Crystal; Space group; Case; Functional; Remark; Result
OH-terminated α-Al2O3(0001) with 15.3 bridging OH nm⁻²; -; "band of the rock of CH3 bonded to Si (mixed with the bend of OH bonded to two Al; the highest in wavenumber of 3 such; 2 modes per cell) at the reacting site before the step O-SiMe3* + Al2Me6 → O-Al2Me5* + SiMe4 (earlier: SiMe3(NMe2) binds at O-H and loses NMe2 as HNMe2), 1.4 nm² supercell"; r²SCAN+rVV10; such values missed their lab check in r2SCAN+rVV10; "intensity-weighted centroid of the harmonic frequencies 842 cm⁻¹; harmonic wavenumber with deuterium substituted for hydrogen 718 cm⁻¹"
amorphous InGaZnO4 with 6.9 OH per nm²; -; band of the W-O stretch of OH bonded to Ga and W (one mode per cell) at the reacting site after the step O-WF5* + H2O → O-WF4(OH)* + HF (earlier: WF6 binds at O-H and loses F as HF), 1.2 nm² cell; rev-vdW-DF2; "not checked against measurements; one small patch, and a learned potential made the glass; the product may have lower forms"; IR intensity per cell with the field normal to the surface 8.7 km/mol
β-Ga2O3 (C2/m) with Pb on 4.17% of the Ga sites (1.6×10²¹ cm⁻³); -; periodic array of neutral dopants, site beside 6 O, at the undoped r2SCAN lattice, site symmetry m, no spin-orbit coupling; LAK on r²SCAN geometries; "not checked against measurements; another form is close in energy, and other methods may prefer it"; "computed mean in-gap impurity-band position ⟨E_IB⟩ − E_VBM (minority spin) 3.14 eV; computed minority-spin in-gap impurity band minimum (energy above the VBM) 2.62 eV; computed energy above E_v of the top of the minority-spin impurity band in the band gap 3.27 eV; filling fraction of the minority-spin dopant-induced band in the bandgap 0.0 %; Pb character of the minority-spin in-gap impurity band 37 %; projection of the spin-down (minority) in-gap impurity band onto the atoms adjacent to Pb 46 %"
ZnO in the flat-layer P6_3/mmc-type hexagonal structure (planarity imposed), cation sites 2.08% occupied by Sn and 2.08% vacant for charge neutrality; -; zero stress, one Zn46SnO48 special quasirandom structure (SQS); DFT (PBEsol); the same calculation in HSE06 missed its lab check; computed band-gap energy (counting any defect levels) 0.92 eV
decomposition of chemisorbed or physisorbed SiHCl2 to surface-bound SiHCl and Cl on Si/Ti-terminated Ti5Si3(0001); -; -; optB88-vdW//rev-vdW-DF2; "not checked against measurements; the program warned about an electronic state"; ΔE_r (each adsorbed species calculated separately) -1.31 eV
beta-gallium sesquioxide; -; iridium at the gallium position (Ir_Ga), gallium site having 6 oxygen neighbours, mean distance 2.00 Å, excess of spin-up over spin-down worth 2 μB at charge +2 and 1 μB at charge +1; r2SCAN meta-GGA; "the host also self-traps holes; such energies were too low in their lab check"; vertical absorption energy for exciting a valence band electron to the defect at charge +2 1.20 eV
amorphous In2O3; -; "O atom (bonded to 4 In; 3.81 Å from the defect) at an O vacancy holding one H (charge +1; as H on metal; the missing O was bonded to 4 In; nearest metals In at 2.2 Å, In at 2.3 Å, In at 2.3 Å, In at 2.6 Å and In at 3.9 Å)"; HSE06 on r²SCAN geometries; "such values missed their lab check; a learned potential made the glass; the sign means little, as η is near 1"; NQCC C_Q for ¹⁷O 2.91 MHz
C2/m β-Ga2O3 with 4.17% Mn-for-Ga substitution (1.6×10²¹ dopants per cm³); -; charge-neutral periodic doping, site bonded to 6 oxygen atoms, cell fixed to the undoped r2SCAN lattice, dopant site symmetry m, no spin-orbit interaction; HSE06 on r²SCAN geometries; "not checked against measurements; another form is close in energy, and other methods may prefer it"; "doping-induced valence band edge shift (aligned at the host cores) 0.004 eV; spectral weight retained by the valence band edge 96 %; proportion of the VBM wavefunction residing on Mn 0.9 %; valence-band-edge spin splitting ΔE_v (minority − majority) 0.028 eV; shift of the conduction band minimum on doping, referenced to the host atomic cores 0.109 eV; conduction-band-edge spectral weight after doping 92 %"
transition state of the gas-phase oxidative addition Rh(EtCp) + CH3OH → RhH(CH3O)(EtCp); -; reaction in the triplet state; ωB97X-D3(BJ); -; "magnitude of the imaginary wavenumber 1180 cm⁻¹; net charge of the first reactant fragment from Hirshfeld population analysis 0.15 e; net unpaired spin population on the atoms from the first reactant 1.72"
bromellite (beryllium monoxide); -; boron at the oxygen position (B_O), net charge -3 per defect, number density 1 x 10^20/cm^3, scattering by free charge carriers excluded; HSE06 (partly with r²SCAN force constants) + T-matrix and Boltzmann transport; "the same calculation in r2SCAN missed its lab check on dopants that give free carriers; the defect's scattering is probably a little low"; "lattice thermal conductivity perpendicular to the c axis at 300 K 147 W m⁻¹ K⁻¹; phonon thermal conductivity parallel to the c-axis at T = 300 K 144 W m⁻¹ K⁻¹"
carbon; Fd-3m; substitutional gold (Au_C), total magnetic moment 3 μB for q = 0 and 2 μB for q = -1; DD-r²SCAN; such values missed their lab check; luminescence band width at 0 K for capture of a hole by the defect with charge -1 0.19 eV
SiO2(101) (α-cristobalite, single SiOH: 4.9 nm⁻²); -; "C atom (bonded to 3 H and C; one of 9 alike) of intact adsorbed Ga(tBu)3, adsorbed at an areal density of 0.61/nm²"; r²SCAN+rVV10; -; "shortest C–H bond length 1.09 Å; longest C–H bond length 1.10 Å; length of the C–C bond 1.53 Å; vertical offset Δz from the highest non-H atom of the pre-adsorption surface 2.8 Å"
TiN(111), with a full layer of NH in the places of the next N; -; "reaction N-H* + Si2Cl6 → N-Si(SiCl3)Cl2* + HCl (first ligand exchange; SiCl3 = trichlorosilyl), 0.93 nm² cell"; transition-state theory on RPBE//r²SCAN+rVV10; "r2SCAN+rVV10 missed its lab check on barriers; a lower path may exist"; "log10 of the reaction rate per free site in s⁻¹ from the gas at 1 Torr and 100 °C -32.2; log10 of the reaction rate per free site in s⁻¹ from the gas at 1 Torr and 200 °C -25.5; log10 of the reaction rate per free site in s⁻¹ from the gas at 1 Torr and 300 °C -21.1; log10 of the reaction rate per free site in s⁻¹ from the gas at 1 Torr and 400 °C -18.0"
the aqueous cleavage of the Ta-O bond of TaO(OH)2-OTaO(OH)2 (a cluster model of Ta2O5) by water; -; 2 further explicit waters, in pure water, hydrolysis; ωB97M-V/SMD//B3LYP-D4; "this method missed its lab check; includes the metal's uptake of water; the metal may hold too few waters; forms with a further bridge, which can be much lower, were left out"; "ΔG(separated reactants → reactant complex) at 25 °C -67.9 kJ/mol; G_rel of the product complex (25 °C, reference: infinitely separated reactants) -14.0 kJ/mol"
diamond-cubic germanium; Fd-3m; titanium interstitial defect (Ti_i), at the measured lattice, charge +2, spin 1, about C3v symmetry, nucleus: Ge with 4 Ge at 2.44 to 2.45 Å, 6.19 Å from the atom with the most spin, mean of 6 alike; PBEsol on HSE06 geometries; the isotropic part lacks core polarization; "⁷³Ge Fermi contact hyperfine interaction -2.63 MHz; ⁷³Ge dipolar hyperfine constant T (A∥ = a_iso + 2T) -0.10 MHz"
vitreous GeS2; -; reaction S-S + CH3OH → S-OCH3 + H-S of one molecule with one S-S bond, at a representative 2.05 Å bond whose attacked S binds 1 S and 1 Ge and whose leaving S binds 1 S and 1 Ge at 101° to the bond; r²SCAN+rVV10; "this method missed its lab check on reaction energies; a learned potential made the glass"; ΔE_r with respect to the isolated gas molecule and the empty glass host (exothermic if < 0) 0.71 eV